Simulation summary

| crystal | space group | functional | result |
|---|---|---|---|
| FeRhGe | P4/nmm | r2SCAN meta-GGA | Fe 3d contribution to N(EF) in states per eV per Fe atom 0.40; Rh 4d contribution to N(EF) in states per eV per Rh atom 0.25; Ge 4s contribution to N(EF) in states per eV per Ge atom 0.020; Ge 4p contribution to N(EF) in states per eV per Ge atom 0.11 |
| TaAu | P4/nmm | r2SCAN meta-GGA | Ta 5d contribution to N(EF) in states per eV per Ta atom 0.94; Au 5d contribution to N(EF) in states per eV per Au atom 0.11 |
| Sc3Ga2 | I4/mcm | r2SCAN meta-GGA | Sc 3d contribution to N(EF) in states per eV per Sc atom 0.43; Ga 4s contribution to N(EF) in states per eV per Ga atom 0.005; Ga 4p contribution to N(EF) in states per eV per Ga atom 0.12 |
| Sc3FeGa3Sn2 | P-62m | r2SCAN meta-GGA | Sc 3d contribution to N(EF) in states per eV per Sc atom 0.22; Fe 3d contribution to N(EF) in states per eV per Fe atom 0.25; Ga 4s contribution to N(EF) in states per eV per Ga atom 0.010; Ga 4p contribution to N(EF) in states per eV per Ga atom 0.034; Sn 5s contribution to N(EF) in states per eV per Sn atom 0.002; Sn 5p contribution to N(EF) in states per eV per Sn atom 0.058 |
| LaFeRu | Imma | r2SCAN meta-GGA | La 5d contribution to N(EF) in states per eV per La atom 0.45; La 4f contribution to N(EF) in states per eV per La atom 0.057; Fe 3d contribution to N(EF) in states per eV per Fe atom 0.50; Ru 4d contribution to N(EF) in states per eV per Ru atom 0.62 |
| CuMnSb2Se5 | Cmc21 | r²SCAN+rVV10 | Cu 3d contribution to N(EF) in states per eV per Cu atom 0.51; Mn 3d contribution to N(EF) in states per eV per Mn atom 0.33; Sb 5s contribution to N(EF) in states per eV per Sb atom 0.014; Sb 5p contribution to N(EF) in states per eV per Sb atom 0.049; Se 4p contribution to N(EF) in states per eV per Se atom 0.38 |
| Pt3CuB | C2/m | r2SCAN meta-GGA | Pt 5d contribution to N(EF) in states per eV per Pt atom 0.34; Cu 3d contribution to N(EF) in states per eV per Cu atom 0.17; B 2p contribution to N(EF) in states per eV per B atom 0.14 |
| Sc4PtAg2In | R-3m | r2SCAN meta-GGA | Sc 3d contribution to N(EF) in states per eV per Sc atom 0.95; Pt 5d contribution to N(EF) in states per eV per Pt atom 0.14; Ag 4d contribution to N(EF) in states per eV per Ag atom 0.084; In 5s contribution to N(EF) in states per eV per In atom 0.014; In 5p contribution to N(EF) in states per eV per In atom 0.40 |
| Ni3B | Pnma | r2SCAN meta-GGA | Ni 3d contribution to N(EF) in states per eV per Ni atom 0.72; B 2p contribution to N(EF) in states per eV per B atom 0.19 |
| NbCoAl | P-62m | r2SCAN meta-GGA | Nb 4d contribution to N(EF) in states per eV per Nb atom 0.21; Co 3d contribution to N(EF) in states per eV per Co atom 0.15; Al 3p contribution to N(EF) in states per eV per Al atom 0.058 |
| SrSnSe2F | P4/nmm | r2SCAN meta-GGA | Sr 4d contribution to N(EF) in states per eV per Sr atom 0.011; Sn 5s contribution to N(EF) in states per eV per Sn atom 0.17; Sn 5p contribution to N(EF) in states per eV per Sn atom 0.13; Se 4p contribution to N(EF) in states per eV per Se atom 0.18; F 2p contribution to N(EF) in states per eV per F atom 0.002 |
| CoIrSi | P4/nmm | r2SCAN meta-GGA | Co 3d contribution to N(EF) in states per eV per Co atom 1.21; Ir 5d contribution to N(EF) in states per eV per Ir atom 0.49; Si 3p contribution to N(EF) in states per eV per Si atom 0.11 |
| Rh2Si | Pnma | r2SCAN meta-GGA | Rh 4d contribution to N(EF) in states per eV per Rh atom 0.98; Si 3p contribution to N(EF) in states per eV per Si atom 0.16 |
| Zr5Sn3S | P6_3/mcm | r2SCAN meta-GGA | Zr 4d contribution to N(EF) in states per eV per Zr atom 0.64; Sn 5s contribution to N(EF) in states per eV per Sn atom 0.003; Sn 5p contribution to N(EF) in states per eV per Sn atom 0.066; S 3p contribution to N(EF) in states per eV per S atom 0.057 |
| Y8Sn3SbTe4 | R-3m | r²SCAN+rVV10 | Te 5p contribution to N(EF) in states per eV per Te atom 0.047 |
| Nb6AlSb | Pm-3 | r2SCAN meta-GGA | Nb 4d contribution to N(EF) in states per eV per Nb atom 1.27; Al 3p contribution to N(EF) in states per eV per Al atom 0.41; Sb 5s contribution to N(EF) in states per eV per Sb atom 0.028; Sb 5p contribution to N(EF) in states per eV per Sb atom 0.17 |